monolayer LaOI stacked on monolayer Cu$_2$WS$_4$; r2SCAN+rVV10 with HSE06 band edges (remark: this method failed a lab check: barrier for holes); hole barrier from the lower sheet into the upper: 0.630 eV
Y2Zn2Te in P-6m2; DFT (r2SCAN); work of adhesion to Mg(0001) by r2SCAN: 1.30 J/m²; wetting ratio with Mg(0001) by r2SCAN: 1.061
trigonal SiO$_2$(10-11) covered by rock-salt NaH(100), fit 2; r2SCAN+rVV10; shortest distance across: 1.49 Å
Pt$_6$Cu$_5$Ge in Cmmm, (112)-oriented surface; DFT (r2SCAN); surface energy: 1.79 J/m2
P4/nmm TaMoN(001) on Im-3m V(100), fit 3; r2SCAN+rVV10; work of separation: 2.60 J/m²; shortest distance across: 2.08 Å; contact potential: -1.21 eV
hexagonal MoTe$_2$(0001) covered by tetragonal PtS(100); r2SCAN+rVV10; work of separation: 0.896 J/m²; shortest distance across: 2.67 Å; interface dipole: 0.699 eV
monoclinic In$_2$Ge$_2$O$_7$(110) covered by cubic Pd$_3$Sn(111); r2SCAN+rVV10; shortest distance across: 2.14 Å; interface dipole: -0.620 eV
C15 MgCu$_2$(111) covered by MAX-phase Ti$_2$AlN(0001); r2SCAN+rVV10; work of separation: 4.48 J/m²; shortest distance across: 2.59 Å; contact potential: 0.466 eV
tetragonal SrWO$_4$(001) covered by tetragonal Cu$_2$WS$_4$(001); r2SCAN+rVV10; work of separation: 0.408 J/m²; shortest distance across: 3.06 Å; interface dipole: -0.494 eV
palmierite-type Ba$_3$P$_2$O$_8$(0001) covered by orthorhombic NiFe$_2$O$_4$(011) [spinel (111)]; r2SCAN+rVV10; shortest distance across: 2.80 Å; interface dipole: 1.78 eV
Cmcm Fe3Al2Si4(001) on P-6m2 WC(10-11); r2SCAN+rVV10; work of separation: 4.29 J/m²; shortest distance across: 1.94 Å; contact potential: -0.182 eV
tetragonal CsAuCl$_3$(001) contacted by orthorhombic Nb$_5$B$_6$(010); r2SCAN+rVV10 with HSE06 band edges (remark: this method failed a lab check: a barrier's change between two metals on one substrate); electron barrier: -0.132 eV; hole barrier: 0.971 eV
cubic KMgF$_3$(100)/cubic InAs(100); r2SCAN+rVV10 with HSE06 band edges; valence offset (film less substrate): -5.61 eV; conduction offset (film less substrate): 3.89 eV
Mg/a-SiO$_2$ gate stack; DFT (r2SCAN) (remark: a learned potential made the glass); effective work function: 3.36 eV; work function of the parted electrode: 3.58 eV
HfSiO$_4$(101) (zircon structure) covered by Ag(111); r2SCAN+rVV10; spacing: 2.45 Å
ZnCdSe (Zn content 31.25%)/Hg$_{0.4375}$Zn$_{0.25}$Mg$_{0.3125}$Se interface, strained to InP (001); HSE06+SOC; electron barrier from the first layer into the second: -0.266 eV; hole barrier from the first layer into the second: -0.0312 eV; computed first layer's gap: 1.56 eV; computed second layer's gap: 1.26 eV